Computed values

Crystal, Symmetry, Case, Functional, Remark, Result
Bi4Sb2SeTe8, -, "neutral vacant Bi site (next to 2 Se and 4 Te) in a sheet, 30-atom supercell", r²SCAN, -, calculated gap between the highest occupied and lowest unoccupied levels 0.000 eV
HfSe3, P21/m, "Cd substituting for Se (site 2 of 3), 1 in 24", HSE06+D3(BJ), -, calculated gap between the highest occupied and lowest unoccupied levels 0.000 eV
Ge5Si11, P3m1, "neutral vacant Ge site (site 2 of 5), 64-atom supercell", HSE06, -, calculated gap between the highest occupied and lowest unoccupied levels 0.091 eV
Ba5B4O10F2, C2/c, "Ge substituting for B (site 2 of 2), 1 in 8", HSE12, -, calculated gap between the highest occupied and lowest unoccupied levels 2.589 eV; total spin magnetic moment of the cell 1 Bohr magnetons; largest local magnetic moment (spin contribution) 0.142 Bohr magnetons
In3GaSb4, P-4m2, "Mg atom occupying a Ga lattice site, 1-in-4 replacement", PBEsol, -, calculated gap between the highest occupied and lowest unoccupied levels 0.000 eV
Sc6AlN7, I4/mmm, "Zr atom occupying a Sc lattice site (site 1 of 3), 8.33% Zr doping", BEEF-vdW, -, calculated gap between the highest occupied and lowest unoccupied levels 0.000 eV
ramsdellite TiO2, -, "Cu atom occupying a Ti lattice site, 1-in-8 replacement", PBEsol, -, calculated gap between the highest occupied and lowest unoccupied levels 0.199 eV
orthorhombic AgAlO2, -, "Ta atom occupying an Al lattice site, 1-in-8 replacement", HISS, -, calculated gap between the highest occupied and lowest unoccupied levels 1.817 eV
SrTeO3, P2_1/c, "Ga atom occupying a Te lattice site, 1-in-8 replacement", DD-r2SCANH, -, calculated gap between the highest occupied and lowest unoccupied levels 3.415 eV; total spin magnetic moment of the cell 1 Bohr magnetons; largest local magnetic moment (spin contribution) 0.242 Bohr magnetons
In3PAs2, Cm, "neutral interstitial In, 36-atom supercell", PBEsol+D3(BJ), -, calculated gap between the highest occupied and lowest unoccupied levels 0.000 eV
In2GaP2As, Cm, "neutral As-on-In antisite (next to 1 As and 3 P), 36-atom cell", LDA, -, calculated gap between the highest occupied and lowest unoccupied levels 0.065 eV
InGaAl5P7, R3m, "neutral Al vacancy (site 2 of 5), 42-atom cell", PBEsol, -, calculated gap between the highest occupied and lowest unoccupied levels 0.000 eV
In5Al3Sb8, Amm2, "As atom occupying a Sb lattice site (site 4 of 6), 1-in-16 replacement", rev-vdW-DF2, -, calculated gap between the highest occupied and lowest unoccupied levels 0.086 eV
CaGe2O5, P-1, "Ru atom occupying a Ge lattice site (site 3 of 3), 1-in-8 replacement", PBEsol, -, calculated gap between the highest occupied and lowest unoccupied levels 0.985 eV
Sn3PtSSe7, P1, -, LDA, -, calculated gap between the highest occupied and lowest unoccupied levels 0.182 eV
WMo2Se2Te4, P-6m2, "neutral vacant Mo site, 36-atom supercell", r2SCAN+rVV10, -, calculated gap between the highest occupied and lowest unoccupied levels 0.000 eV
Cd3HgS2Te2, R3m, "P atom occupying a Te lattice site (next to 1 Cd and 3 Hg), 1-in-8 replacement", PBEsol, -, calculated gap between the highest occupied and lowest unoccupied levels 0.000 eV
Ga2Al2P3Sb, P3m1, -, LDA, -, calculated gap between the highest occupied and lowest unoccupied levels 0.000 eV
TaP, I4_1md, "Mn atom occupying a Ta lattice site, 25% Mn doping", HSE06+SOC, "doubtful: the moment doesn't fit the electron count, so bands are partly filled on this k-mesh", calculated gap between the highest occupied and lowest unoccupied levels 0.000 eV; total spin magnetic moment of the cell 2.694 Bohr magnetons; largest local magnetic moment (spin contribution) 3.816 Bohr magnetons; magnitude of the largest atomic orbital magnetic moment 0.038 Bohr magnetons
Ag2ZnSiO4, Pc, "Ru atom occupying an Ag lattice site (site 2 of 2), 25% Ru doping", PBEsol, -, calculated gap between the highest occupied and lowest unoccupied levels 0.098 eV
In2Te3, P1, "Sn atom occupying an In lattice site (4-fold site), 1-in-14 replacement", HSE06+D3(BJ), -, calculated gap between the highest occupied and lowest unoccupied levels 0.000 eV
Bi3Sb3Se2Te7, P3m1, "P atom occupying a Te lattice site (site 3 of 7), 1-in-21 replacement", HSE06+D3(BJ), -, calculated gap between the highest occupied and lowest unoccupied levels 0.000 eV
CaSnO3, P2_1/c, "neutral interstitial Sn, 40-atom supercell", HSE06, -, calculated gap between the highest occupied and lowest unoccupied levels 1.692 eV
Ge4Sb4S5Te5, P1, "Se atom occupying a S lattice site (site 4 of 5), 1-in-10 replacement", sX-LDA, "doubtful: the k-points may have missed a band edge, or a crossing of bands", calculated gap between the highest occupied and lowest unoccupied levels 0.034 eV